DFT results

formula; case; functional; remark; result
indium gallium oxide (amorphous, 1 In per 1 Ga); "O atom (bonded to 3 In and 1 Ga; 3.34 Å from the defect) at interstitial H (charge +1; as a hydroxyl; nearest metals In at 2.7 Å, In at 2.7 Å, In at 2.9 Å, Ga at 2.9 Å and In at 3.0 Å)"; HSE06 on r2SCAN geometries; "such values missed their lab check; a learned potential made the glass"; ¹⁷O quadrupolar coupling constant C_Q -1.94 MHz
amorphous In-Ga-Zn-O (In:Ga:Zn = 2:2:1); O atom (bonded to 1 In, 1 Ga and 1 Zn at 1.87 to 2.15 Å), non-defective cell, melt-quench realization 8; HSE06 on r2SCAN geometries; "such values missed their lab check; a learned potential made the glass"; ¹⁷O quadrupolar coupling constant C_Q 5.19 MHz
amorphous In-Ga-Zn-O (In:Ga:Zn = 4:2:3); "O atom (bonded to 1 In, 2 Ga and 1 Zn; 3.23 Å from the defect) at an O vacancy (charge +2; the missing O was bonded to 2 In and 1 Ga; nearest metals In at 2.3 Å, In at 2.3 Å, Ga at 2.4 Å, Zn at 2.6 Å and Zn at 3.4 Å)"; r²SCAN; "such values missed their lab check; a learned potential made the glass; the sign means little, as η is near 1"; "¹⁷O quadrupolar coupling constant C_Q 1.98 MHz; EFG asymmetry parameter η 0.96"
amorphous In-Ga-Zn oxide (In:Ga:Zn = 1:4:1); O atom (bonded to 2 In and 1 Ga at 1.93 to 2.27 Å), defect-free, quenched sample 2; r²SCAN; "such values missed their lab check; a learned potential made the glass"; "¹⁷O quadrupolar coupling constant C_Q 4.70 MHz; EFG asymmetry parameter η 0.80"
a-InGaZnO4; "O atom (bonded to 1 In, 1 Ga and 1 Zn; 3.04 Å from the defect) at an O vacancy holding one H (charge +1; as H on metal; the missing O was bonded to 1 In and 3 Zn; nearest metals Zn at 1.8 Å, Zn at 2.0 Å, In at 2.2 Å, Zn at 2.6 Å and Ga at 3.3 Å)"; r²SCAN; "such values missed their lab check; a learned potential made the glass"; "¹⁷O quadrupolar coupling constant C_Q 4.67 MHz; EFG asymmetry parameter η 0.43"
amorphous In-Ga-Zn-O (In:Ga:Zn = 1:1:4); "O atom (bonded to 3 In; to 3 In and 1 Zn without the defect; 3.19 Å from the defect) at interstitial H (charge -1; as H on metal; nearest metals In at 1.8 Å, Ga at 2.4 Å, Zn at 2.6 Å, Zn at 2.7 Å and Ga at 3.3 Å)"; HSE06 on r2SCAN geometries; "such values missed their lab check; a learned potential made the glass; usually not the lowest form at this charge"; ¹⁷O quadrupolar coupling constant C_Q -2.36 MHz
amorphous In-Ga-Zn-O (In:Ga:Zn = 2:1:1); "O atom (bonded to 3 In; 3.11 Å from the defect) at an O vacancy holding one H (charge -1; as H on metal; the missing O was bonded to 3 In and 1 Ga; nearest metals In at 1.8 Å, In at 2.4 Å, Ga at 2.6 Å, In at 3.5 Å and In at 3.6 Å)"; HSE06 on r2SCAN geometries; "such values missed their lab check; a learned potential made the glass; it may ionize in a larger cell; metals trap two of the electrons, and in HSE06 such forms are almost never as stable as charge +1; includes a lasting rearrangement of the glass"; ¹⁷O quadrupolar coupling constant C_Q 4.90 MHz
gallium zinc oxide (amorphous, 5 Ga per 1 Zn); "O atom (bonded to 3 Ga; 2.16 Å from the defect) at interstitial H (charge -1; as a hydroxyl; nearest metals Ga at 2.3 Å, Zn at 2.4 Å, Ga at 2.5 Å, Ga at 2.6 Å and Ga at 2.7 Å)"; LAK on r2SCAN geometries; "such values missed their lab check; a learned potential made the glass; metals trap two of the electrons, and in HSE06 such forms are almost never as stable as charge +1; includes a lasting rearrangement of the glass"; ¹⁷O quadrupolar coupling constant C_Q 5.16 MHz